Calculations on Cu5 Ni4 (#139) with MACE-MPA-0 (machine-learned potential) yield a Voigt–Reuss–Hill shear modulus of 63.40 GPa, an E_VRH of 166.9 GPa, a C11 of 257.1 GPa, a C12 of 62.60 GPa, a C13 of 132.4 GPa and a C33 of 192.0 GPa.
With PET-OMat-S (machine-learned potential), we obtain for Cu2 Ge4 V1 Zr1 (#99) a Voigt–Reuss–Hill shear modulus of 61.55 GPa, an E_VRH of 157.8 GPa, a C11 of 192.7 GPa, a C12 of 103.5 GPa, a C13 of 87.29 GPa and a C33 of 156.3 GPa.
Calculations on O4 Sr3 Zn1 (#221) with GGA-PBEsol yield a Voigt–Reuss–Hill shear modulus of 59.85 GPa, an E_VRH of 150.0 GPa, a C11 of 195.7 GPa, a C12 of 53.93 GPa, a C44 of 53.44 GPa and a ν_VRH of 0.253.
With PET-OMat-S (machine-learned potential), we obtain for Mn2 Sn2 Tm1 (#139) a Voigt–Reuss–Hill shear modulus of 22.58 GPa, an E_VRH of 60.10 GPa, a C11 of 62.41 GPa, a C12 of 50.99 GPa, a C13 of 52.43 GPa and a C33 of 120.2 GPa.
With PET-OMat-S (machine-learned potential), we obtain for Hf3 W1 (#71) (on the lattice of Ta3W) a Voigt–Reuss–Hill shear modulus of 55.50 GPa, an E_VRH of 152.3 GPa, a ν_VRH of 0.372, a longitudinal acoustic velocity (polycrystalline average) of 4.022 km/s, a speed of sound (shear waves, polycrystal) of 1.813 km/s and a Debye temperature from elastic wave velocities of 233.6 K.
With GGA-PBEsol, we obtain for rocksalt indium nitride a Voigt–Reuss–Hill shear modulus of 105.7 GPa, an E_VRH of 265.6 GPa, a C11 of 291.6 GPa, a C12 of 126.5 GPa, a C44 of 124.7 GPa and a ν_VRH of 0.256.
With r²SCAN, we obtain for Ag2 Hg1 Se3 Sn1 Te1 (#8) a Voigt–Reuss–Hill shear modulus of 12.76 GPa, an E_VRH of 34.96 GPa, a ν_VRH of 0.370, a longitudinal acoustic velocity (polycrystalline average) of 3.124 km/s, a speed of sound (shear waves, polycrystal) of 1.421 km/s and a Debye temperature from elastic wave velocities of 154.3 K.
With CHGNet 0.3.0 (machine-learned potential), we obtain for β-PdCu a Voigt–Reuss–Hill shear modulus of 22.40 GPa, an E_VRH of 64.17 GPa, a C11 of 163.9 GPa, a C12 of 154.8 GPa, a C44 of 54.71 GPa and a ν_VRH of 0.432.
With PET-MAD-S 1.6 (machine-learned potential), we obtain for Hf3ZrSb2As2 (P-3m1) (P-3m1 order with 20% unlike pairs) a Voigt–Reuss–Hill shear modulus of 60.59 GPa, an E_VRH of 153.6 GPa, a highest zone-center phonon frequency of the computed cell of 261.0 cm^-1, an energy relative to the ordered P3m1 structure of 0.257 meV per atom, a ν_VRH of 0.267 and a longitudinal acoustic velocity (polycrystalline average) of 4.433 km/s.
Calculations on MnCoNi4 (Pmmm) with MACE-MPA-0 (machine-learned potential) yield a Voigt–Reuss–Hill shear modulus of 88.52 GPa, an E_VRH of 226.8 GPa, a ν_VRH of 0.281, a longitudinal acoustic velocity (polycrystalline average) of 5.824 km/s, a speed of sound (shear waves, polycrystal) of 3.215 km/s and a Debye temperature from elastic wave velocities of 475.8 K.
With MACE-MPA-0 (machine-learned potential), we obtain for C3 Nb4 Ti1 (#194) a Voigt–Reuss–Hill shear modulus of 86.88 GPa, an E_VRH of 233.6 GPa, a C11 of 396.3 GPa, a C12 of 200.3 GPa, a C13 of 166.4 GPa and a C33 of 392.0 GPa.
With PET-OMAD-S (machine-learned potential), we obtain for Ge2 Ta3 Zr1 (#42) a Voigt–Reuss–Hill shear modulus of 89.70 GPa, an E_VRH of 229.1 GPa, a ν_VRH of 0.277, a longitudinal acoustic velocity (polycrystalline average) of 4.808 km/s, a speed of sound (shear waves, polycrystal) of 2.671 km/s and a Debye temperature from elastic wave velocities of 343.4 K.
With PET-OMat-S (machine-learned potential), we obtain for Ir2 Nb1 (#227) a Voigt–Reuss–Hill shear modulus of 138.0 GPa, an E_VRH of 353.8 GPa, a C11 of 405.0 GPa, a C12 of 203.6 GPa, a C44 of 170.3 GPa and a ν_VRH of 0.282.
With MACE-MPA-0 (machine-learned potential), we obtain for Pb6 Pt1 Sr1 (#123) a Voigt–Reuss–Hill shear modulus of 6.17 GPa, an E_VRH of 17.56 GPa, a C11 of 49.76 GPa, a C12 of 35.78 GPa, a C13 of 27.93 GPa and a C33 of 54.89 GPa.
Calculations on C14H8S2 (#14) with r2SCAN+D3(BJ) yield a Voigt–Reuss–Hill shear modulus of 5.03 GPa, an E_VRH of 13.22 GPa and a ν_VRH of 0.315.
With PET-OMAD-S (machine-learned potential), we obtain for Cu2 Ge1 S2 Te1 (#44) a Voigt–Reuss–Hill shear modulus of 29.54 GPa, an E_VRH of 77.84 GPa, a ν_VRH of 0.318, a longitudinal acoustic velocity (polycrystalline average) of 4.554 km/s, a speed of sound (shear waves, polycrystal) of 2.354 km/s and a Debye temperature from elastic wave velocities of 287.5 K.